Simulation summary

TPSS predicts that orthorhombic Sc-Rh-Ga compound Sc$_5$Rh$_6$Ga (Immm) has a density of states within about 0.4 eV of the Fermi level of 0.340 states/eV per atom. r²SCAN+rVV10 gives tetragonal Ag-Cu compound AgCu$_4$ (I4/mmm) a density of states within about 0.4 eV of the Fermi level of 0.269 states/eV per atom. AM05 predicts that δ-hafnium mononitride has a density of states within about 0.4 eV of the Fermi level of 0.295 states/eV per atom. DFT-r2SCAN gives W-site Zr (Zr$_{\mathrm{W}}$) in rhombohedral hafnium niobium tungsten carbide (HfNb$_3$WC$_5$) (R3m) (substituted fraction x = 1/4) a density of states within about 0.4 eV of the Fermi level of 0.284 states/eV per atom. r²SCAN+rVV10 gives tetragonal Ru-Rh compound Ru$_4$Rh$_5$ (I4/mmm) a density of states within about 0.4 eV of the Fermi level of 0.953 states/eV per atom. vdW-DF gives tetragonal Lu-Ni-Ga compound Lu$_2$NiGa (P4/mmm) a density of states within about 0.4 eV of the Fermi level of 0.546 states/eV per atom. r²SCAN+SOC gives Cu-site Ag (Ag$_{\mathrm{Cu}}$) (site 3 of 3) in trigonal Ni-Cu-Zn compound NiCu$_2$Zn$_3$ (P$\bar{3}$m1) (substituted fraction x = 1/12) a density of states within about 0.4 eV of the Fermi level of 0.340 states/eV per atom. DFT-HSE06 predicts that Ta substituting for Sc (site 2 of 2) in MgSc4In3 (Pmma) (1 in 16) has a density of states within about 0.4 eV of the Fermi level of 0.535 states/eV per atom. r²SCAN+SOC predicts that trigonal ytterbium silicide (Yb$_3$Si$_5$) (P31m) has a density of states within about 0.4 eV of the Fermi level of 3.570 states/eV per atom. r²SCAN+rVV10 gives O-site N (N$_{\mathrm{O}}$) (site 2 of 4) in Ruddlesden–Popper Sr$_4$Cr$_3$O$_{10}$ (10% N substitution) (remark: not the ground state) a density of states within about 0.4 eV of the Fermi level of 0.314 states/eV per atom, a spin polarisation near the Fermi level of 99.89 %, a net spin moment of the cell of 5 μB and a largest spin moment on one atom of 1.963 μB. DFT-r2SCAN gives a neutral missing Ga atom (v$_{\mathrm{Ga}}$) (14-fold site) in orthorhombic Co-Ga compound Co$_5$Ga$_3$ (Cmmm) (simulation box of 32 atoms) a density of states within about 0.4 eV of the Fermi level of 0.641 states/eV per atom, a spin polarisation near the Fermi level of -40.96 %, a net spin moment of the cell of 25.73 μB and a largest spin moment on one atom of 2.164 μB. r²SCAN+D3(BJ) gives rhombohedral Zr$_4$C$_2$NO (R$\bar{3}$m) a density of states within about 0.4 eV of the Fermi level of 0.284 states/eV per atom. DFT-HSE06 predicts that Co-site Ni (Ni$_{\mathrm{Co}}$) in tetragonal Ba-Co-Ga compound BaCoGa$_6$ (P4/mmm) (substituted fraction x = 1/4) has a density of states within about 0.4 eV of the Fermi level of 0.315 states/eV per atom. DFT (LDA) predicts that trigonal titanium copper germanide (Ti$_3$Cu$_4$Ge$_2$) (P31m) has a density of states within about 0.4 eV of the Fermi level of 0.553 states/eV per atom. DFT-HSE06 gives orthorhombic Ba-Au-Al compound Ba$_6$Au$_2$Al (Fmmm) a density of states within about 0.4 eV of the Fermi level of 0.759 states/eV per atom. SOGGA gives Zn-site Cu (Cu$_{\mathrm{Zn}}$) (site 2 of 3) in orthorhombic Ba-Zn-Al-Sn compound Ba$_2$Zn$_4$AlSn$_3$ (C222) (substituted fraction x = 1/12) a density of states within about 0.4 eV of the Fermi level of 0.322 states/eV per atom.